1. AgBiF4 (Cmmm, orthorhombic): GW (G0W0 from PBE) calculated energy gap 4.05 eV
2. Cs2RbBr3 (I4/mmm, tetragonal): GGA-PBE bulk elastic modulus 11 GPa
3. SbO2 (P42/mnm, tetragonal): rVV10 DOS within ~0.2 eV of EF 0.323 states/eV per atom
4. ordered Zn0.25Cd0.75Te (P-43m, cubic): Stillinger-Weber (force field) vL (polycrystal) 3.534 km/s, polycrystalline transverse sound velocity 1.875 km/s, elastic Debye temperature θD 195.5 K
5. NbMnC (Pnc2, orthorhombic), +2.4% uniaxial strain along [001]: SevenNet-0 (machine-learned potential) cell volume per atom 12.0 Å³ per atom
6. ScAlO3 (R3c, rhombohedral): HSEsol calculated energy gap 6.64 eV
7. ordered Cd0.5Hg0.5Se (P-4m2, tetragonal): GGA-PBE elastic Debye temperature θD 158.3 K
8. Li2VNbO6 (Amm2, orthorhombic): SevenNet-0 (machine-learned potential) (remark: without LO-TO splitting) top zone-centre optical mode 895 cm-1